First-principles data

Compound & Symmetry & Functional & Result \\
\hline
Nb$_{2}$SnC & C2/m & r2SCAN & DOS(E$_{F}$) 0.48 per eV per atom \\
Sr3Mg2Cu2P4 & P-3m1 & r2SCAN & electron eff. mass (ab plane) 0.64 m_0; electron m* (∥ c) 0.96 m_0 \\
Ra$_{2}$Ca$_{2}$P$_{2}$O & I4/mmm & r²SCAN+rVV10 & E$_{form}$ -1.84 eV per atom \\
C$_{6}$H$_{14}$ClEuN$_{10}$O$_{7}$ & P$\bar{1}$ & r²SCAN+rVV10 & m$_{h}$ at 9° to [001] 16 m_0; m$_{h}$ at 6° to [100] 20 m_0 \\